{"formula": "TiN(111) bearing a full monolayer of O on the next N sites, one third of them capped with H, vs. amorphous HfO2 at 6.7 OH/nm²", "case": "initial uptake of tetrakis(dimethylamido)hafnium after the inhibitor butanethiol (100 Pa; a layer with a one-molecule gap in each cell wherever it stays), gas-phase precursor at a pressure of 10 Pa", "xc": "transition-state theory on r2SCAN+rVV10 (no better than guessing on published processes)", "remark": "this method missed its lab check on sticking probabilities; first steps on ideal surfaces, not a film's selectivity; one patch of a glass that a learned potential made; this approach missed its lab check on selectivity; uptake on HfO2 is rough; uptake on oxidised TiN is rough", "log10 of the uptake rate on oxidised TiN over that on HfO2 at 150 °C": 0.0, "log10 of the uptake rate on oxidised TiN over that on HfO2 at 250 °C": 0.2}